Computed values

| Crystal | System | Theory | Remark | Lower bound on log10(r_uptake on Ru(0001) / r_uptake on HfO2) at 150 °C | Lower bound on log10(r_uptake on Ru(0001) / r_uptake on HfO2) at 250 °C | Lower bound on log10(r_uptake on Ru(0001) / r_uptake on HfO2) at 350 °C | Upper bound of log_10(r_Ru(0001)/r_HfO2), r = uptake rate, at 150 °C | Upper bound of log_10(r_Ru(0001)/r_HfO2), r = uptake rate, at 250 °C | Upper bound of log_10(r_Ru(0001)/r_HfO2), r = uptake rate, at 350 °C |
|---|---|---|---|---|---|---|---|---|---|
| bare Ru(0001) surface relative to amorphous HfO2 with 6.7 OH nm⁻² | initial uptake of (1,3-cyclohexadiene)(p-cymene)ruthenium with no inhibitor, under 10 Pa of precursor | transition-state theory on rev-vdW-DF2//r2SCAN+rVV10 (no better than guessing on published processes) | this method missed its lab check on sticking probabilities; first steps on ideal surfaces, not a film's selectivity; one patch of a glass that a learned potential made; the limits are for a further step that takes 1 s or no time; this approach missed its lab check on selectivity; uptake on HfO2 may be too low; uptake on Ru(0001) may be too high | 5.8 | 6.0 | 6.1 | 12.7 | 14.2 | 15.1 |